DFT results

At the r²SCAN level, the (001) face of nickel copper germanide Ni12CuGe3 (P4/mmm) shows a surface energy of 2.15 J m-2.

At the r²SCAN level, the (0001) face of cesium neodymium oxide CsNdO2 (P63/mmc) (remark: 4f levels left out) shows an ionization energy of 2.21 eV.

According to r²SCAN, a dilute N impurity in scandium carbide ScC (Pnma) has a heat of solution of nitrogen on the carbon sublattice of -1.78 eV, a heat of solution of nitrogen on the carbon sublattice at the solubility limit of 1.68 eV and a ΔV per N-for-C substitution of -2.3 Å³.

At the r²SCAN level, orthorhombic Sc2Mo3O12 shows a compression modulus of 33 GPa.